Crystal	Case	Method	Remark	Result
vacancy of Pb paired with a vacancy of O at the 180° domain wall on (100) in tetragonal PbTiO3	with a and b clamped to SrTiO3, charge 0, defect at (0, 0, 0) and (-0.5, -0.5, 0) of the non-polar parent's cell, one defect per 65 Å² of wall	PBEsol on r2SCAN+rVV10 geometries	not checked against measurements; the defect partly reverses its neighbours	energy of attraction between the defect and the domain wall (negative if they repel) 0.394 eV; absolute energy difference between the two domains 0.001 eV
interstitial O at the 180° domain wall on (010) in polar orthorhombic (Pca21) HfO2	Pbca-type wall (tetragonal X$_2$⁻ mode changes sign, polar layers in register), net charge -2, defect at fractional position (0, 0, 0.5) of the nonpolar parent, wall area 53 Å² per defect	PBEsol on r2SCAN+rVV10 geometries	not checked against measurements; the defect partly reverses its neighbours; the defect changes its form as the wall passes; a layer can be half reversed, so the wall's places are only nominal; the extra O can hold its layer partly reversed; uncorrected for its images' field, which can attract the wall	energy of attraction between the defect and the domain wall (negative if they repel) 0.016 eV
pair of scandium atoms replacing aluminum at the 180-degree domain wall on (10$\bar{1}$0) in wurtzite AlN	zigzag IDB* with a defect of charge 0 per 185 Å² of wall, located at (0.333, 0.667, 0) and (-0.667, -0.333, 0) in non-polar parent coordinates	r2SCAN on r2SCAN+rVV10 geometries	not checked against measurements	energy of attraction between the defect and the domain wall (negative if they repel) 0.068 eV; absolute energy difference between the two domains 0.000 eV
substitutional Hf_Zr defect at the (100) 180° domain wall of Pca2_1 ZrO$_2$	with the tetragonal pattern reversed and the polar layers in register, charge 0, defect at (0, 0, 0) of the non-polar parent's cell, one defect per 51 Å² of wall	LDA on r2SCAN+rVV10 geometries	not checked against measurements	energy of attraction between the defect and the domain wall (negative if they repel) 0.002 eV; absolute energy difference between the two domains 0.000 eV